Computed values

formula; symmetry; case; functional; remark; net spin magnetization integrated over the cell [μ_B]; max. atomic spin moment m_s [μ_B]
zinc-blende GaAs; F-43m; neutral Ga-on-As antisite, 32-atom cell; RPBE; doubtful: the moment doesn't fit the electron count, so bands are partly filled on this k-mesh; 0.888; 0.127
Hf2S3Se; P3m1; Sb substituting for S (site 1 of 3), 1 in 12; DFT (LDA); doubtful; 0.445; 0.094